Simulation summary

Q: What does r2SCAN+rVV10 give for Ba$_3$Ir$_2$Mg in Cmcm?
A: The formation energy is -0.08 eV/atom.

Q: What does r²SCAN give for the (001) face of Al$_5$GeTi$_2$ in P-4m2?
A: The specific surface energy is 1.78 J/m².

Task: estimate the a learned potential (on structures that it relaxed and DFT didn't) result for GeO$_4$Zr in I4$_1$/a (ion: O, by: vacancy, directions: 1).
Answer: ML-potential V_O hopping barrier E$_{mig}$ for the easiest percolating pathway 1.38 eV

Task: estimate the DD-r2SCANH result for O$_{13}$Sc$_2$Ti$_5$ in Cmcm.
Answer: computed bandgap 4.69 eV

Task: estimate the r²SCAN result for NaLiRh5Au5In20 in Cm.
Answer: shear modulus μ 29 GPa and Young's modulus E 78 GPa

Q: What does r²SCAN give for Ho$_5$Ir$_4$Si$_{10}$ in P4/mbm (face: (0 0 1))?
A: The relative area of the {001} form in the equilibrium morphology is 0.0 %.

Q: What does r²SCAN give for N$_2$Sc$_2$Zr in Immm?
A: The formation energy is -1.68 eV/atom.

Q: What does HSE06 give for O$_7$TeZn$_4$ in F-43m?
A: The computed bandgap is 1.52 eV.

Task: estimate the DD-r2SCANH with spin-orbit coupling result for Au$_2$BaO$_4$ in I4$_1$/a.
Answer: computed bandgap 3.26 eV

Q: What does r²SCAN give for Rh$_2$Si$_2$Sm in I4/mmm (remark: 4f moments left out)?
A: The total magnetic moment per atom is 0.00 μB per atom.

Task: estimate the r²SCAN result for Sc5SbSe5 in C2/m.
Answer: bulk elastic modulus 69 GPa

Task: estimate the r²SCAN result for the (001) face of α-Gd$_2$O$_7$Si$_2$.
Answer: specific surface energy 0.90 J/m²

Task: estimate the r²SCAN result for the (0001) face of Pd$_2$PtRh$_4$ in R-3m (remark: on (0001), next to Pd).
Answer: energy barrier for H$_2$ dissociation from the molecularly adsorbed state (r²SCAN) 0.14 eV, energy of the H$_2$ dissociation transition state with the r2SCAN functional -0.06 eV and r2SCAN dissociative adsorption energy of H$_2$ (adjacent fragments) -0.76 eV

Task: estimate the r2SCAN+U+rVV10 result for CrNiO$_4$ in Cmcm.
Answer: density ρ 4.26 g cm⁻³ and energy relative to competing phases -84 meV atom⁻¹

Task: estimate the r²SCAN result for CaO$_4$W in P2/c.
Answer: formation energy -2.84 eV/atom
Experiment gives CaO4W (I41/a) a formation enthalpy of -387 kcal/mol (298 K).

Q: What does r2SCAN+D4 give for LiO$_7$P$_2$Rh in P2$_1$?
A: The formation energy is -2.09 eV/atom.

Q: What does r²SCAN give for Mg$_7$O$_{40}$RhSn$_{15}$Tl in Pm?
A: The bulk elastic modulus is 152 GPa.

Q: What does PBEsol give for Cu$_3$O$_4$V in I-42m?
A: The density ρ is 5.64 g cm⁻³ and the energy relative to competing phases is 57 meV atom⁻¹.

Task: estimate the r²SCAN result for the (010) face of eta-AuSn$_4$ in Ccce.
Answer: r²SCAN adsorption energy E$_{ads}$ of molecularly adsorbed CO$_2$ -0.06 eV

Q: What does r2SCAN+U give for NiO$_4$SnZn in Imma?
A: The highest magnetic moment on any atom is 1.69 μ_B, the saturation magnetization is 0.00 T and the energetic preference for ferromagnetism over the lowest-lying alternative ordering is -5 meV per magnetic atom.

Task: estimate the r²SCAN result for Sc$_5$Se$_6$ in C2/m.
Answer: density ρ 4.84 g cm⁻³, energy relative to competing phases -23 meV atom⁻¹, atomization energy per atom 5.15 eV/atom and DOS at the Fermi level 0.48 per eV per atom

Q: What does r²SCAN give for the (010) face of Cd$_4$In$_2$Mg$_{13}$Te$_{18}$ in Pmm2?
A: The specific surface energy is 0.21 J/m².

Task: estimate the r²SCAN result for CoIr$_2$Pd in R3m.
Answer: mean atomic volume 13.7 Å³ per atom

Task: estimate the HSE06 result for NaV2O4F in Pmmn.
Answer: highest magnetic moment on any atom 0.69 μ_B, saturation magnetization 0.00 T and energetic preference for ferromagnetism over the lowest-lying alternative ordering -12 meV per magnetic atom

Q: What does r²SCAN give for Ni$_{23}$Y$_6$ in P3m1?
A: The shear modulus μ is 59 GPa and the Young's modulus E is 155 GPa.

Task: estimate the r²SCAN result for GeTc$_3$ in P6$_3$/mmc.
Answer: formation energy 0.06 eV/atom

Q: What does r2SCANh give for KO$_{21}$SV$_5$Zn$_5$ in P1?
A: The total magnetic moment per atom is 0.00 μB per atom.

Q: What does PET-MAD give for the (111) surface of Ni8Pt8B in I4/mmm?
A: The MLIP molecular adsorption energy of H$_2$O (MLIP-relaxed structures) is -0.68 eV.

Task: estimate the the study of a defect (r2SCAN, against HSE06's band edges, with one trapped carrier's self-interaction removed) result for K replacing Sr (K$_{\mathrm{Sr}}$) in La$_2$Se$_4$Sr in I-42d.
Answer: defect formation energy E$_f$ (E$_F$ at midgap, most favorable chemical potentials) 0.17 eV

Task: estimate the r²SCAN result for Ba2Ni2GeP in Cmc21.
Answer: total magnetic moment per atom 0.00 μB per atom

Task: estimate the r2SCAN+rVV10 result for Ag$_2$Cl$_8$MnNa$_4$ in P4/nmm.
Answer: formation energy -1.65 eV/atom

Task: estimate the r²SCAN result for Hf8ON7 in Fm-3m.
Answer: density ρ 13.76 g cm⁻³, atomization energy per atom 7.39 eV/atom and DOS at the Fermi level 0.282 per eV per atom